Calculated properties

Within r2SCAN meta-GGA, the (11-20) surface of LaLuO₃ [P3m1] (film 5.6 angstroms in thickness) is found to have an ionization potential (IP) of 4.12 eV.